compound	system	theory	remark	Bader charge of Li in the initial state of the migration [e]	net spin moment at the start of migration [μB]	closest-atom distance from Li at the starting site for migration [angstrom]	strain energy of the amorphous host at the initial state of the hop [eV]
added Li atom in a-Na$_2$Si$_2$O$_5$	charge +1, mean over cells	r2SCAN	a learned potential made the glass	0.90	0	1.86	1.54